[DFT-r2SCAN] Hf-Ti-Zn compound HfTi₂Zn₃ in P3̄m1: states at the Fermi level per eV per atom of its element (Hf 5d) = 0.27, states at the Fermi level per eV per atom of its element (Ti 3d) = 0.48, states at the Fermi level per eV per atom of its element (Zn 3d) = 0.006